First-principles data

Within HSE06@PBE, a nanosheet of trigonal InGaSeTe in P3m1 (2-layer-thick film) is found to have a calculated Eg^dir of 1.007 eV.

The (311) surface of Na2Te in Fm-3m (8.7 Å film) was studied in HSE06@PBE, where its E_vac − E_CBM equals 2.36 eV.

Within SCAN, a substitutional As impurity at the S site (As_S) in wurtzite MgS (with 4.17% arsenic) is found to have a calculated largest energy gap near the Fermi level of 2.467 eV and a calculated HOMO-LUMO energy gap ΔEHL of 0.790 eV.

Within GGA-PBE, a fcc In(1 1 0) slab (t_film = 6.8 Å) is found to have an average nearest-neighbour interatomic distance of 3.267 angstrom, a slab thickness between the outermost nuclei of 4.808 angstrom and a minimum interatomic distance of 3.267 angstrom.